| Crystal | Space group | Functional | Remark | Volume [Å³ per atom] |
|---|---|---|---|---|
| monoclinic Ru$_{3}$FeY$_{2}$As$_{2}$P$_{2}$ | No. 5 | PBEsol | - | 16 |
| rhombohedral Ba$_{2}$SeTe | No. 166 | HSE06 | - | 40 |
| orthorhombic CoNi$_{6}$Ru$_{5}$ | No. 71 | PET-OMat-S (machine-learned potential) | - | 12 |
| trigonal HfP$_{2}$O$_{6}$Cl$_{2}$ | No. 164 | rev-vdW-DF2 | - | 16 |
| monoclinic Zn$_{3}$Hg$_{2}$Mg$_{2}$S$_{7}$ | No. 8 | MACE-MPA-0 (machine-learned potential) | - | 23 |
| monoclinic NiCoMn$_{2}$ | No. 12 | MACE-MPA-0 (machine-learned potential) | - | 12 |
| BaSrCaTcO6 | I-4 | SevenNet-0 (machine-learned potential) | - | 15 |
| tetragonal Ga$_{2}$CdGeN$_{4}$ | No. 121 | MACE-MPA-0+D3(BJ) (machine-learned potential) | - | 12 |
| monoclinic Nb$_{2}$PdSe$_{2}$S$_{4}$ | No. 12 | r2SCAN+D3(BJ) | - | 20 |
| trigonal MoSiGe | No. 153 | rSCAN | - | 14 |
| monoclinic Sc$_{3}$AsSe$_{2}$ | No. 12 | HSE06 | - | 20 |
| triclinic Sb$_{2}$Te$_{2}$SeS | No. 2 | PBEsol | - | 29 |
| monoclinic CuAg$_{4}$ | No. 15 | MEAM (force field) | - | 16 |
| monoclinic Al$_{4}$Ga$_{6}$As$_{3}$NP$_{6}$ | No. 5 | r2SCAN | - | 20 |
| orthorhombic In$_{2}$Al$_{2}$Cu$_{4}$La$_{3}$ | No. 42 | PET-OMat-S (machine-learned potential) | - | 22 |
| hexagonal NiZr$_{2}$P$_{2}$ | No. 194 | r2SCAN+rVV10 | - | 16 |
| monoclinic GaIn$_{2}$BiS$_{6}$ | No. 11 | PET-OMat-S (machine-learned potential) | - | 25 |
| orthorhombic CuPtMn$_{2}$ | No. 22 | r2SCAN+rVV10 | not the ground state | 14 |
| cubic OsSr$_{2}$H$_{6}$ | No. 225 | PET-OMAD-S (machine-learned potential) | - | 12 |
| Ta2Nb3Pt | Cmmm | MACE-MPA-0 (machine-learned potential) | - | 18 |
| tetragonal AlAg$_{8}$ | No. 139 | r2SCAN+SOC | - | 17 |
| RbPt2Se2S | C2/m | PBEsol | - | 26 |
| tetragonal NiCoFe$_{6}$ | No. 123 | EAM (force field) | - | 12 |
| tetragonal Ga$_{4}$Cu$_{2}$VZr | No. 99 | r2SCAN | doubtful: the cells may be in different spin or electronic states, so their differences needn't come from the stated change | 15 |
| hexagonal AlHf$_{6}$As$_{2}$ | No. 189 | HSE06 | - | 20 |
| TiPdSi | P-62m | r2SCAN | - | 15 |
| orthorhombic RhLuLiSb | No. 44 | r2SCAN | - | 17 |
| V12Al3Sn | Fm-3 | HISS | - | 14 |
| monoclinic Sn$_{5}$Co$_{2}$Lu$_{2}$La$_{2}$ | No. 8 | PBEsol | - | 23 |
| trigonal YHBrI | No. 164 | r2SCAN+rVV10 | - | 24 |
| orthorhombic MgCa$_{2}$O$_{3}$ | No. 71 | MACE-MPA-0 (machine-learned potential) | - | 13 |
| monoclinic Pd$_{4}$PtRh | No. 12 | r2SCAN | - | 15 |